Compound & Case & Method & Remark & Result \\
\hline
Ga-Zn-O in the amorphous phase (Ga:Zn at. ratio 2:1) & O atom (neighbours Zn at 1.88 Å (which has 4 O), Zn at 1.91 Å (4 O), Zn at 1.95 Å (5 O); 2.32 Å from the defect) at an O vacancy (charge 0; the missing O was bonded to 2 Ga and 2 Zn; nearest metals Ga at 1.4 Å, Ga at 1.6 Å, Zn at 2.1 Å, Zn at 2.6 Å and Ga at 3.4 Å) & HSE06 on r²SCAN geometries & such values missed their lab check; a learned potential made the glass & quadrupole coupling C_Q of ¹⁷O 5.29 MHz; field-gradient asymmetry η 0.39 \\
gas-phase reaction SbCl3(OH2) → SbCl3 + H2O & - & PBE0-D3(BJ) & not checked against measurements; a ligand is only loosely held & bond dissociation enthalpy at 298 K 29.3 kJ/mol; reaction entropy at 298 K and 1 bar 118 J/(mol K) \\
a-HfO2/a-InGa3Zn2O8 stack & In atom (bonded to 5 O at 2.04 to 2.27 Å; 2.3 Å from the defect's centre; 3.4 Å into the amorphous InGa3Zn2O8 from the interface) at an O vacancy (charge +2; 4.1 Å into the amorphous InGa3Zn2O8 from the interface) in a stack & PBEsol ΔSCF on HSE06 geometries & atoms' shifts narrowly missed their lab check; one small model of the interface; includes a wider rearrangement of the stack; atoms move off their sites & core-level In 3d binding-energy shift (relative to the same atom without the defect) 0.94 eV; initial-state part of the In 3d shift (relative to the same atom without the defect) 0.99 eV; final-state (screening) part of the In 3d shift (relative to the same atom without the defect) -0.05 eV \\
pristine rutile SnO2(110) & reaction Sn* + Hhfac(g) → Sn(hfac)* + H* (on O) at a top Sn atom (originally bonded to 5 O), 1.29 nm² slab cell & HSE06-D3(BJ)//r²SCAN+rVV10 & not checked against measurements; sensitive to the slab's thickness & reaction energy of the ligand's uptake -3.05 eV \\